DFT results

crystal & space group & measured & functional & heat of formation [eV atom⁻¹] \\
\hline
hexagonal HfTe & P-6m2 & - & RPA@r2SCAN & -0.76 \\
trigonal SrB2F8 & P-3m1 & SrB2F8 (phase not stated): formation enthalpy -921 kcal/mol (298 K) & rev-vdW-DF2 & -3.28 \\